First-principles data

Zn12Pd5Ba2 (space group No. 166) was studied in r2SCAN, where its reflectance (450 nm) equals 55 %, its reflectance (550 nm) equals 62 %, its reflectance (633 nm) equals 68 % and its reflectance (650 nm) equals 69 %.
Within r2SCAN, RhGaInS4 (space group No. 74) is found to have a reflectance (450 nm) of 29 %, a reflectance (550 nm) of 27 %, a reflectance (633 nm) of 23 % and a reflectance (650 nm) of 23 %.